Computed values

Ca6PbN2Se(110) (space group Fm-3m) by r²SCAN → ionization potential (IP) 2.13 eV
TiSn9O20 (space group C2/m), (10-1) surface by r²SCAN → ionization potential (IP) 7.68 eV
La3CuO6 (space group P2/m), (110) surface by r2SCAN+U → ionization potential (IP) 5.40 eV
LuAlTeO6(11-22) (space group P312) by r²SCAN → ionization potential (IP) 6.77 eV